{"formula": "a vacancy of Ni in amorphous Zr61Ni39", "case": "mean over sites", "xc": "r2SCAN", "remark": "not checked against measurements; a learned potential made the glass; only 2 sites gave a value; sites were chosen for an easy hop of the host's atom", "Em (adjacent Ni atom into the vacancy) [eV]": 0.29}